First-principles data

crystal & space group & functional & net magnetization [μB/atom] \\
\hline
Sc$_{5}$CoGa$_{4}$ & P4/mmm & LDA & 0.04 \\